Calculated properties

r2SCAN+D3(BJ) run on Ti3SSe3Te2 [P3m1] finished: D_calc = 5.333 g/cm³, average nearest-neighbor distance ⟨d_NN⟩ = 2.562 Å, a = 3.577 Å, unit cell dimension c = 18.77 Å, average nearest-neighbor distance at the 6-coordinate Ti site = 2.598 Å
PBEsol run on NaCl-type CaTe, -2.4% (001) biaxial strain finished: D_calc = 4.644 g/cm³, average nearest-neighbor distance ⟨d_NN⟩ = 3.074 Å, min. Te–1NN distance = 3.074 Å, first-shell Te bond distance (max.) = 3.172 Å, lattice strain perpendicular to the (001) planes = 0.711 % [measured: unstrained CaTe (B1, Fm-3m): density 4.33 g/cm³]